Simulation summary

Nb8Mo in Fmmm / r²SCAN+rVV10 / imaginary part of the interband dielectric function averaged over 800–2500 nm: 22.4 / average C_abs/V of a small sphere in water (λ = 700–1350 nm): 4.4 μm² per μm³ / average C_abs/V of a small sphere in water (λ = 400–700 nm): 11.7 μm² per μm³
Al8Fe3 in C2/c / r2SCAN / imaginary part of the interband dielectric function averaged over 800–2500 nm: 22.4 / average C_abs/V of a small sphere in water (λ = 700–1350 nm): 3.5 μm² per μm³ / average C_abs/V of a small sphere in water (λ = 400–700 nm): 8.5 μm² per μm³
La3RhSn in Pnma / r2SCAN / imaginary part of the interband dielectric function averaged over 800–2500 nm: 29.8 / average C_abs/V of a small sphere in water (λ = 700–1350 nm): 4.8 μm² per μm³ / average C_abs/V of a small sphere in water (λ = 400–700 nm): 15.7 μm² per μm³
μ-Co7Nb6 / r²SCAN+rVV10 / imaginary part of the interband dielectric function averaged over 800–2500 nm: 74.7 / average C_abs/V of a small sphere in water (λ = 700–1350 nm): 3.2 μm² per μm³ / average C_abs/V of a small sphere in water (λ = 400–700 nm): 10.1 μm² per μm³
vanadium ditelluride (VTe2) in C2/m / r²SCAN+rVV10 / imaginary part of the interband dielectric function averaged over 800–2500 nm: 17.0 / average C_abs/V of a small sphere in water (λ = 700–1350 nm): 5.7 μm² per μm³ / average C_abs/V of a small sphere in water (λ = 400–700 nm): 15.1 μm² per μm³
Nb5KTe8 in C2/m / r²SCAN+rVV10 / imaginary part of the interband dielectric function averaged over 800–2500 nm: 16.1 / average C_abs/V of a small sphere in water (λ = 700–1350 nm): 5.0 μm² per μm³ / average C_abs/V of a small sphere in water (λ = 400–700 nm): 12.3 μm² per μm³
MAX-phase GaV2C / r2SCAN / imaginary part of the interband dielectric function averaged over 800–2500 nm: 25.3 / average C_abs/V of a small sphere in water (λ = 700–1350 nm): 5.9 μm² per μm³ / average C_abs/V of a small sphere in water (λ = 400–700 nm): 10.6 μm² per μm³
In3AgZr4 in I4/mmm / r2SCAN / imaginary part of the interband dielectric function averaged over 800–2500 nm: 30.6 / average C_abs/V of a small sphere in water (λ = 700–1350 nm): 6.9 μm² per μm³ / average C_abs/V of a small sphere in water (λ = 400–700 nm): 16.0 μm² per μm³
Pd8BaAs4 in I4/m / r2SCAN / imaginary part of the interband dielectric function averaged over 800–2500 nm: 39.9 / average C_abs/V of a small sphere in water (λ = 700–1350 nm): 5.2 μm² per μm³ / average C_abs/V of a small sphere in water (λ = 400–700 nm): 25.1 μm² per μm³
Co3ScC in Pm-3m / r2SCAN / imaginary part of the interband dielectric function averaged over 800–2500 nm: 16.0 / average C_abs/V of a small sphere in water (λ = 700–1350 nm): 5.2 μm² per μm³ / average C_abs/V of a small sphere in water (λ = 400–700 nm): 10.6 μm² per μm³
Ti4MgN5 in C2/m / r2SCAN / imaginary part of the interband dielectric function averaged over 800–2500 nm: 24.3 / average C_abs/V of a small sphere in water (λ = 700–1350 nm): 9.4 μm² per μm³ / average C_abs/V of a small sphere in water (λ = 400–700 nm): 27.2 μm² per μm³
Co3Fe2 in I4/mmm / r2SCAN / imaginary part of the interband dielectric function averaged over 800–2500 nm: 19.9 / average C_abs/V of a small sphere in water (λ = 700–1350 nm): 5.958 μm² per μm³ / average C_abs/V of a small sphere in water (λ = 400–700 nm): 13.6 μm² per μm³
ThCr2Si2-type Ni2PrAs2 in I4/mmm / r2SCAN / imaginary part of the interband dielectric function averaged over 800–2500 nm: 30.6 / average C_abs/V of a small sphere in water (λ = 700–1350 nm): 5.7 μm² per μm³ / average C_abs/V of a small sphere in water (λ = 400–700 nm): 20.1 μm² per μm³
ordered Hf0.5Ti0.5N in R-3m / r2SCAN / imaginary part of the interband dielectric function averaged over 800–2500 nm: 22.2 / average C_abs/V of a small sphere in water (λ = 700–1350 nm): 1.76 μm² per μm³ / average C_abs/V of a small sphere in water (λ = 400–700 nm): 51.6 μm² per μm³
AlV2B6 in P6/mmm / r2SCAN / imaginary part of the interband dielectric function averaged over 800–2500 nm: 33.0 / average C_abs/V of a small sphere in water (λ = 700–1350 nm): 4.0 μm² per μm³ / average C_abs/V of a small sphere in water (λ = 400–700 nm): 14.9 μm² per μm³
CoNbSi in Pnma / r2SCAN / imaginary part of the interband dielectric function averaged over 800–2500 nm: 37.3 / average C_abs/V of a small sphere in water (λ = 700–1350 nm): 3.4 μm² per μm³ / average C_abs/V of a small sphere in water (λ = 400–700 nm): 12.0 μm² per μm³
Pd5Se2 in C2/c / r2SCAN / imaginary part of the interband dielectric function averaged over 800–2500 nm: 44.1 / average C_abs/V of a small sphere in water (λ = 700–1350 nm): 5.6 μm² per μm³ / average C_abs/V of a small sphere in water (λ = 400–700 nm): 19.1 μm² per μm³
Co2Mo3N in P4132 / r2SCAN / imaginary part of the interband dielectric function averaged over 800–2500 nm: 62.8 / average C_abs/V of a small sphere in water (λ = 700–1350 nm): 3.03 μm² per μm³ / average C_abs/V of a small sphere in water (λ = 400–700 nm): 9.1 μm² per μm³
FeRu2Si in Fm-3m / r2SCAN / imaginary part of the interband dielectric function averaged over 800–2500 nm: 16.5 / average C_abs/V of a small sphere in water (λ = 700–1350 nm): 4.5 μm² per μm³ / average C_abs/V of a small sphere in water (λ = 400–700 nm): 8.3 μm² per μm³
CoTmSi2 in Cmcm / r2SCAN / imaginary part of the interband dielectric function averaged over 800–2500 nm: 24.1 / average C_abs/V of a small sphere in water (λ = 700–1350 nm): 7.7 μm² per μm³ / average C_abs/V of a small sphere in water (λ = 400–700 nm): 17.0 μm² per μm³
Cd2Ca5 in Ibam / r2SCAN / imaginary part of the interband dielectric function averaged over 800–2500 nm: 32.6 / average C_abs/V of a small sphere in water (λ = 700–1350 nm): 5.7 μm² per μm³ / average C_abs/V of a small sphere in water (λ = 400–700 nm): 52.7 μm² per μm³
MnVB3 in Cmcm / r2SCAN / imaginary part of the interband dielectric function averaged over 800–2500 nm: 35.8 / average C_abs/V of a small sphere in water (λ = 700–1350 nm): 4.6 μm² per μm³ / average C_abs/V of a small sphere in water (λ = 400–700 nm): 13.7 μm² per μm³
A15 Ti3Ir in Pm-3n / r2SCAN / imaginary part of the interband dielectric function averaged over 800–2500 nm: 51.2 / average C_abs/V of a small sphere in water (λ = 700–1350 nm): 4.0 μm² per μm³ / average C_abs/V of a small sphere in water (λ = 400–700 nm): 15.2 μm² per μm³
ThCu6Al6 in Immm / r2SCAN / imaginary part of the interband dielectric function averaged over 800–2500 nm: 32.5 / average C_abs/V of a small sphere in water (λ = 700–1350 nm): 4.4 μm² per μm³ / average C_abs/V of a small sphere in water (λ = 400–700 nm): 12.3 μm² per μm³